Within r2SCAN+rVV10, the etch step (*O)Si(OH)3 + H2O(g) → *OH + Si(OH)4(g) (H2O breaking the last Si-O back bond, with a neighbouring group of the surface as the proton's relay; once the site has reacted with 2 H2O) on amorphous SiO2 slab terminated with OH at an areal density of 4.1 nm⁻² (Si center with Si-O distances of 1.62, 1.63, 1.63 and 1.63 Å before reaction, 1.63 Å bond cleaved, 1.45 nm² simulation cell) (remark: one patch of a glass that a learned potential made; one site of one small amorphous model; the surface is metastable, as it has a lower form) is found to have a length of the new O-H bond in the product (shorter of two) of 0.96 Å and a length of the new O-H bond in the product (longer of two) of 0.97 Å.